Simulation summary

Calculations on orthorhombic Pt3Pd3Rh2 (C222) with GGA-PBEsol yield a bulk modulus of 259 GPa.

With PET-OMat-S (machine-learned potential), we obtain for Sr2AgBi (Pm-3m) a bulk modulus of 29 GPa.

Calculations on rhombohedral Bi2Sb2Te3 (R-3m) with r²SCAN+rVV10 yield a bulk modulus of 36 GPa.

With MACE-MPA-0 (machine-learned potential), we obtain for tetragonal AuMgCaSi2 (I-4m2) (on the lattice of SrMgAuSi2) a bulk modulus of 52 GPa.

Calculations on tetragonal ordered Ge0.125Si0.875 (P-4m2) with r²SCAN yield a bulk modulus of 94 GPa.

With HSEsol, we obtain for tetragonal Mo3Ta2 (I4/mmm) a bulk modulus of 266 GPa.

Calculations on tetragonal ordered Ge0.5Si2Sn0.5C2 (I-4) with PET-OMat-S (machine-learned potential) yield a bulk modulus of 153 GPa.

With PET-OMat-S (machine-learned potential), we obtain for Y3Cd4Al2 (C2/m) a bulk modulus of 63 GPa.

With SevenNet-0 (machine-learned potential), we obtain for TiTa2W6 (P-31m) a bulk modulus of 272 GPa.

With GGA-PBEsol, we obtain for hexagonal AlNb2TiC2 (P63/mmc) (on the lattice of TiMo2AlC2) a bulk modulus of 278 GPa.

Calculations on tetragonal PbCa3Se4 (P4/mmm) with GGA-PBEsol yield a bulk modulus of 53 GPa.

With rVV10, we obtain for trigonal Bi4As2S3 (P-3m1) a bulk modulus of 45 GPa.

Calculations on monoclinic BiCeO2Te (P21/m) with MACE-MPA-0 (machine-learned potential) yield a bulk modulus of 31 GPa.

Calculations on Ba2Pd6GaAs (R-3m) with GGA-PBEsol yield a bulk modulus of 92 GPa.

With HSE, we obtain for cubic MnCrMo2 (Fm-3m) a bulk modulus of 286 GPa.

Calculations on La2CdZnP2O2 (P-4m2) (on the lattice of La2CdZnAs2O2) with GGA-PBEsol yield a bulk modulus of 62 GPa.